Tl9Te7 (space group I4/m), element: Te
functional: r2SCAN, initial state alone
average tellurium 3d5/2 XPS binding energy (initial-state estimate): 572.08 eV
range of initial-state Te 3d5/2 binding energies across sites: 1.56 eV